Compound	System	Method	Remark	Infrared intensity (per cell, field normal to the surface) [km/mol]
hydroxylated (101) face of α-cristobalite SiO$_{2}$ with 4.9 OH nm⁻² present as single silanols	band of the symmetric Si-O stretch of O bonded to two Si (mixed with the symmetric Si-C stretch of CH3 bonded to Si; motion of the slab's own bonds; one mode per cell) at the reacting site after the step O-H* + SiMe2(NMe2)2 → O-SiMe2(NMe2)* + HNMe2, 1.6 nm² cell	r²SCAN+rVV10	not checked against measurements; the product may have lower forms; less sure, as it couples to atoms that were held	0.0
amorphous InGaZnO$_{4}$ surface carrying 6.9 × 10¹⁴ OH/cm²	band of the symmetric W-O stretch of O bonded to Ga and W (mixed with the Ga-O stretch of O bonded to Ga and W; one mode per cell) at the reacting site after the step O-H* + O-WF5* → (O)2WF4* + HF (earlier: WF6 binds at O-H and loses F as HF), 1.2 nm² cell	rev-vdW-DF2	not checked against measurements; one small patch, and a learned potential made the glass; the product may have lower forms	42